Calculated properties

crystal & symmetry & system & functional & remark & result & experiment \\
\hline
Co$_2$TaMg & P4/mmm, #123 & +1.6% (001) biaxial strain & PET-OMat-S (machine-learned potential) & - & strain energy E$_s$ 4.033 meV atom⁻¹; direction-averaged in-plane stress σ$_{ip}$ (positive for tension) 2.813 GPa & - \\
CuAgRhTa & F$\bar{4}$3m, #216 & - & PET-OMat-S (machine-learned potential) & - & E$_f$ 0.10 eV atom⁻¹ & - \\
Cu$_2$GeSeTe$_2$ & Cm, #8 & - & GGA-PBEsol & - & electronic density of states near the Fermi level (within about 0.4 eV) 0.281 states/eV per atom & - \\
Ba2SrPbS4 & P2/m & on the lattice of Ba2SrPbSe4 & r²SCAN & without LO-TO splitting & highest-frequency Γ mode without LO–TO splitting 211 cm-1 & - \\
CrMg$_2$SO$_8$ & Amm2, #38 & - & HSE & - & theoretical VBM–CBM gap 3.86 eV & - \\
ordered Hf$_{0.75}$Zr$_{0.25}$O$_2$ & C2/m, #12 & - & HSEsol & - & theoretical E$_g$^dir 5.277 eV & - \\
ordered CuAl$_{0.5}$Ga$_{0.5}$S$_2$ & I$\bar{4}$, #82 & - & LDA & - & volume 17.7 Å³ per atom & - \\
In$_3$Sc$_2$LaN$_6$ & P3m1, #156 & - & r2SCAN+rVV10 & doubtful & directionally averaged hole effective mass (harmonic mean) 0.499 m0 & - \\
GaZnScGe & Pmmm, #47 & - & mBEEF & - & E$_f$ -0.46 eV atom⁻¹ & - \\
Ba$_4$SiP & P4/mmm, #123 & - & GGA-PBEsol & - & B$_0$ 28 GPa & - \\
Ni$_2$Nb & Immm, #71 & +1.2% (001) biaxial strain & r²SCAN & - & electronic density of states near the Fermi level (within about 0.2 eV) 0.690 states/eV per atom; avg. Fermi velocity v$_F$ 3.727 10⁵ m/s; strain energy E$_s$ 3.909 meV atom⁻¹; direction-averaged in-plane stress σ$_{ip}$ (positive for tension) 4.084 GPa & - \\
AuNi$_4$Hf & F$\bar{4}$3m, #216 & - & r2SCAN+rVV10 & - & electronic density of states near the Fermi level (within about 0.2 eV) 0.589 states/eV per atom & - \\
Al$_4$Pt & I4/mmm, #139 & - & MS1 & - & E$_f$ -0.44 eV atom⁻¹ & - \\
NaGeAs & P6$_3$mc, #186 & - & PBEsol on HSE06 bands+SOC & - & directionally averaged electron mobility at room temperature 262.2 cm² V⁻¹ s⁻¹; μ$_e$ in the basal plane at room temperature 317.0 cm² V⁻¹ s⁻¹; electron mobility along the c axis at room temperature 152.7 cm² V⁻¹ s⁻¹; hole mobility at room temperature averaged over x, y and z 62.24 cm² V⁻¹ s⁻¹; basal-plane μ$_p$ at room temperature 10.89 cm² V⁻¹ s⁻¹; hole mobility μ$_h$ along [001] at room temperature 164.9 cm² V⁻¹ s⁻¹ & - \\
indium disilicate & C2/m, #12 & - & HSE & - & theoretical VBM–CBM gap 4.75 eV & - \\
ordered HgS$_{0.25}$Se$_{0.25}$Te$_{0.5}$ & Amm2, #38 & - & GGA-PBEsol & - & E$_f$ -0.15 eV atom⁻¹ & - \\
ordered GeS$_{0.25}$Se$_{0.25}$Te$_{0.5}$ & R3m, #160 & -1.5% (0001) biaxial strain & HSE & - & theoretical VBM–CBM gap 0.36 eV & - \\
quicklime & - & -2% (110) biaxial strain & HSE06+BSE & - & binding energy E$_b$ of the lowest-energy direct exciton 0.465 eV; optical gap (lowest bright exciton) 5.053 eV; RI at 589 nm (incl. excitons) 2.026 & unstrained CaO (lime, Fm-3m): refractive index = 1.838 (at 589 nm) \\
L12 Cu$_3$Ag & - & cell parameters taken from PdCu$_3$ & HSEsol & without LO-TO splitting & highest-frequency Γ mode without LO–TO splitting 248 cm-1 & - \\
nickel germanate & Fd$\bar{3}$m, #227 & - & HISS & - & volume 9.8 Å³ per atom & - \\
BiAgSrBa & F$\bar{4}$3m, #216 & external pressure of 6 GPa & BLYP & without LO-TO splitting & highest-frequency Γ mode without LO–TO splitting 109 cm-1 & - \\
AlGa$_3$P$_3$N & Pmm2, #25 & - & LAK & - & theoretical VBM–CBM gap 0.70 eV & - \\
GePb8C & R3m & - & r²SCAN & - & electronic density of states near the Fermi level (within about 0.2 eV) 0.324 states/eV per atom & - \\
Ru$_2$HfB$_2$ & I4/mmm, #139 & - & PET-MAD-S 1.6 (machine-learned potential) & - & volume 12.2 Å³ per atom & - \\